Calculated properties

| Formula | Symmetry | System | Theory | Electron work function [eV] |
|---|---|---|---|---|
| MoSi2-type Ti2Pd | - | (001) surface, terminated by Pd over Ti | r2SCAN | 4.53 |
| Ba3Zn6Si4TeO20 | C2/m | (110) surface, terminated by O over Zn (out of ZnO) and O | r2SCAN | 6.54 |
| SrNiGe3 | I4mm | (101) surface, ending in half a plane of Sr over Ge and Ni | r2SCAN | 2.71 |
| Sc5RuAl4 | P4/mmm | (001) surface, ending in Sc over Ru | r2SCAN | 3.03 |
| Y3Ag4Sn4 | Immm | (001) surface, terminated by Y over 2 Ag | r2SCAN | 3.19 |
| Chevrel phase CaMo6S8 | - | (10-11) surface, terminated by half a plane of Ca over S | r2SCAN | 4.62 |
| Mn3Al10 | P63/mmc | (10-11) surface, ending in Al (out of 3 Al) over 2 Al | r2SCAN | 4.39 |
| Hg2SnSiP4 | I-4 | (101) surface, terminated by half a plane of P over Hg, P and Sn | r2SCAN | 4.29 |
| Fe6Si | R-3m | (10-11) surface, ending in Fe over Fe, Fe, Fe and Si | r2SCAN | 3.96 |
| Y2Ru4IrB4 | Fmmm | (010) surface, terminated by Y2Ir over 2 B | r2SCAN | 3.92 |
| Nb2Si | Pnma | (100) surface, terminated by Nb over 2 Si | r2SCAN | 3.56 |
| Ca3Zn4Si4 | Immm | (100) surface, terminated by Ca3Zn4Si4 over Ca3Zn4Si4 | r2SCAN | 3.87 |
| SrAuZn2Al | Imm2 | (112) surface, terminated by Zn over SrZnAl | r2SCAN | 3.48 |
| Nb3Ru5B2 | P4/mbm | (210) surface, terminated by Ru2B2 over Ru | r2SCAN | 4.58 |
| FeGa | R-3m | (02-21) surface, terminated by Fe over Ga | r2SCAN | 4.39 |
| Pa3Sb4 | I-43d | (110) surface, terminated by half a plane of Pa over Sb | r²SCAN+rVV10 | 3.60 |